Simulation summary

We ran r²SCAN on 4H-SiC (P63mc) (+3% shear strain between [0001] and [1-100]) and found that its lowest optical phonon at the zone centre (negative if imaginary) is 199.2 cm⁻¹.